Calculated properties

Q: What does HSE06 on r2SCAN geometries give for an O atom (bonded to 1 In and 2 Ga; to 1 In and 3 Ga without the defect; 2.95 Å from the defect) at interstitial H (charge -1; as a hydroxyl; nearest metals Ga at 2.2 Å, Ga at 2.3 Å, In at 2.7 Å, Ga at 3.3 Å and Ga at 3.6 Å) in a-In-Ga-O (cation ratio In:Ga = 1:5) (remark: such values missed their lab check; a learned potential made the glass; the structure isn't a minimum in HSE06; it may ionize in a larger cell; metals trap two of the electrons, and in HSE06 such forms are almost never as stable as charge +1)?
A: The quadrupole coupling C_Q of ¹⁷O is 5.43 MHz.

Task: estimate the HSE06 on r2SCAN geometries result for an O atom (bonded to 1 In and 2 Ga; 2.55 Å from the defect) at interstitial H (charge +1; as a hydroxyl; nearest metals Ga at 2.2 Å, Ga at 2.4 Å, Ga at 2.7 Å, Ga at 2.7 Å and Ga at 2.8 Å) in a-In-Ga-O (cation ratio In:Ga = 1:2) (remark: such values missed their lab check; a learned potential made the glass; includes a lasting rearrangement of the glass).
Answer: quadrupole coupling C_Q of ¹⁷O 5.47 MHz

Q: What does LAK on r2SCAN geometries give for an O atom (bonded to 2 Ga and 1 Zn; 2.55 Å from the defect) at an O vacancy with one H 2.3 Å away (charge -1; as H on metal; the missing O was bonded to 2 Ga and 1 Zn; the metals nearest to the vacant site are Zn at 1.2 Å, Ga at 1.7 Å, Ga at 2.5 Å, Ga at 3.0 Å and Ga at 3.1 Å) in a-Ga-Zn-O (cation ratio Ga:Zn = 2:1) (remark: such values missed their lab check; a learned potential made the glass; metals trap two of the electrons)?
A: The quadrupole coupling C_Q of ¹⁷O is 5.05 MHz.

Q: What does r²SCAN give for an O atom (bonded to 2 Ga and 1 Zn; 2.74 Å from the defect) at interstitial H (charge -1; as a hydroxyl; nearest metals Zn at 2.4 Å, Zn at 2.5 Å, Ga at 2.6 Å, Ga at 2.7 Å and Zn at 2.7 Å) in a-Ga-Zn-O (cation ratio Ga:Zn = 1:1) (remark: such values missed their lab check; a learned potential made the glass; metals trap two of the electrons; includes a lasting rearrangement of the glass)?
A: The quadrupole coupling C_Q of ¹⁷O is 5.99 MHz and the field-gradient asymmetry η is 0.70.

Task: estimate the LAK on r2SCAN geometries result for an O atom (bonded to 1 In and 2 Ga; 2.70 Å from the defect) at an O vacancy holding one H (charge +1; as H on metal; the missing O was bonded to 2 In and 2 Ga; nearest metals Ga at 1.9 Å, Ga at 2.4 Å, In at 2.4 Å, In at 2.8 Å and In at 3.4 Å) in amorphous In-Ga-Zn oxide (In:Ga:Zn = 2:3:1) (remark: such values missed their lab check; a learned potential made the glass).
Answer: quadrupole coupling C_Q of ¹⁷O 4.60 MHz

Task: estimate the r²SCAN result for an O atom (bonded to 3 Ga; 3.96 Å from the defect) at an O vacancy (charge +2; the missing O was bonded to 3 Ga; nearest metals Ga at 1.6 Å, Ga at 2.1 Å, Ga at 2.2 Å, Ga at 3.1 Å and Ga at 3.3 Å) in Ga2O3 in the amorphous phase (remark: such values missed their lab check; a learned potential made the glass; includes a lasting rearrangement of the glass).
Answer: quadrupole coupling C_Q of ¹⁷O -5.50 MHz and field-gradient asymmetry η 0.81

Task: estimate the HSE06 on r2SCAN geometries result for an O atom (bonded to 4 Zn; 3.46 Å from the defect) at an O vacancy holding one H (charge -1; as H on metal; the missing O was bonded to 2 In and 1 Zn; nearest metals In at 1.7 Å, Zn at 1.8 Å, In at 2.6 Å, Zn at 2.8 Å and In at 3.0 Å) in a-In-Zn-O (cation ratio In:Zn = 1:5) (remark: such values missed their lab check; a learned potential made the glass; it may ionize in a larger cell; metals trap two of the electrons, and in HSE06 such forms are almost never as stable as charge +1).
Answer: quadrupole coupling C_Q of ¹⁷O -2.82 MHz

Q: What does r2SCAN with semicore states give for an O atom (bonded to 3 In and 1 Ga at 2.02 to 2.25 Å) in amorphous oxide with a metal composition of In:Ga:Zn = 3:2:1 (pristine structure from quench run 4) (remark: such values missed their lab check; a learned potential made the glass)?
A: The quadrupole coupling C_Q of ¹⁷O is -2.32 MHz.

Task: estimate the r²SCAN result for an O atom (bonded to 1 In and 2 Ga; 3.98 Å from the defect) at interstitial H (charge -1; as H on metal; nearest metals Ga at 1.8 Å, In at 1.9 Å, Ga at 2.2 Å, Ga at 3.2 Å and Ga at 3.3 Å) in amorphous oxide with a metal composition of In:Ga:Zn = 1:4:1 (remark: such values missed their lab check; a learned potential made the glass; usually not the lowest form at this charge; includes a lasting rearrangement of the glass).
Answer: quadrupole coupling C_Q of ¹⁷O 5.35 MHz and field-gradient asymmetry η 0.59

Q: What does LAK on r2SCAN geometries give for an O atom (bonded to 2 Ga and 1 Zn; 2.80 Å from the defect) at an O vacancy (charge +2; the missing O was bonded to 2 Ga and 1 Zn; nearest metals Ga at 1.6 Å, Ga at 2.4 Å, Zn at 2.8 Å, Ga at 3.4 Å and Ga at 3.6 Å) in a-Ga-Zn-O (cation ratio Ga:Zn = 5:1) (remark: such values missed their lab check; a learned potential made the glass)?
A: The quadrupole coupling C_Q of ¹⁷O is 5.54 MHz.

Task: estimate the HSE06 on r2SCAN geometries result for an O atom (bonded to 2 In, 1 Ga and 1 Zn; to 2 In and 1 Ga without the defect; 3.34 Å from the defect) at an O vacancy (charge 0; the missing O was bonded to 1 In and 2 Ga; nearest metals Ga at 1.6 Å, Ga at 1.8 Å, In at 2.5 Å, Ga at 3.0 Å and Zn at 3.2 Å) in amorphous oxide with a metal composition of In:Ga:Zn = 1:3:2 (remark: such values missed their lab check; a learned potential made the glass).
Answer: quadrupole coupling C_Q of ¹⁷O 4.05 MHz

Task: estimate the r²SCAN result for an O atom (neighbours Zn at 1.99 Å (which has 4 O), Zn at 2.01 Å (3 O), In at 2.10 Å (4 O), Zn at 2.32 Å (4 O); 2.94 Å from the defect) at interstitial H (charge -1; as H on metal; nearest metals Zn at 1.6 Å, In at 2.0 Å, In at 2.7 Å, Zn at 2.7 Å and Zn at 2.8 Å) in a-In-Zn-O (cation ratio In:Zn = 1:1) (remark: such values missed their lab check; a learned potential made the glass; usually not the lowest form at this charge; includes a lasting rearrangement of the glass).
Answer: quadrupole coupling C_Q of ¹⁷O 3.83 MHz and field-gradient asymmetry η 0.35